Simulation summary

[PBEsol] RbKAuAs (space group Ama2): volume = 30 Å³/atom
[r2SCAN] Au2Ga2SeS3 (space group #8) (remark: without LO-TO splitting): top optical phonon = 371 cm-1
[PBEsol] SrIrZn (space group #187): lowest optical phonon at the zone centre (negative if imaginary) = 106.5 cm⁻¹, resistivity from phonons at 300 K (in the basal plane) = 5.797 μΩ cm, resistivity from phonons at 300 K (along c) = 28.49 μΩ cm, electron-phonon coupling constant λ = 0.136, electrons' mean free path at 300 K = 22.71 nm
[PBEsol] Ba2PBr (space group #166): density = 4.420 g/cm³, mean distance to the nearest neighbour = 3.237 Å, lattice constant a = 4.638 Å, lattice constant c = 23.33 Å, mean distance from the Br site to its 6 nearest neighbours = 3.474 Å; vs expt.: density 4.33 g/cm³ (anti-α-NaFeO2 type), a = 4.67, c = 23.38 Å (anti-α-NaFeO2 type)